Computed values

AlSb₂Sr (space group No. 15) / r2SCAN+rVV10 / energy of formation -0.62 eV per atom
Ba₂Cu₂NbNdO₈ (space group No. 123) / r2SCAN+U / energy of formation -2.66 eV per atom
AuZn7 (space group Fm-3m) / r2SCAN / energy of formation -0.03 eV per atom
Sr5PbS6 (space group C2/m) / r2SCAN+rVV10 / energy of formation -2.19 eV per atom
S₃Tl₂U (space group No. 11) / r2SCAN+rVV10 / energy of formation -1.14 eV per atom
orthorhombic perovskite O₃ScSm / r2SCAN / energy of formation -3.83 eV per atom
GeRh₅Sc₂ (space group No. 55) / r2SCAN / energy of formation -0.85 eV per atom
CoGeRhV (space group No. 119) / r2SCAN / energy of formation -0.32 eV per atom
Cl₆CsMnNp (space group No. 74) / r2SCAN+U / energy of formation -2.09 eV per atom
MgAl2Te2Se2 (space group C2) / r2SCAN+rVV10 / energy of formation -0.91 eV per atom
GaPd₆Sc₅ (space group No. 71) / r2SCAN / energy of formation -0.87 eV per atom
Au₂Ga₃Sr₃ (space group No. 63) / r2SCAN / energy of formation -0.64 eV per atom